Computed values

Crystal, Symmetry, System, Theory, Seebeck coefficient at 900 K (doping 1e+18 per cm³) [μV/K], Seebeck coefficient at 900 K (doping 1e+19 per cm³) [μV/K], Seebeck coefficient at 900 K (doping 1e+20 per cm³) [μV/K], Seebeck coefficient at 900 K (doping 1e+21 per cm³) [μV/K]
Ba2MgSbAs, Cmc21, CB electrons, r2SCAN + spin-orbit coupling, -555, -367, -190, -84